Computed values

1. Cs₂SnAs₂S₆ (No. 164): r2SCAN+rVV10 hole mass (in the ab plane) 0.61 m_e, hole mass (along c) 19 m_e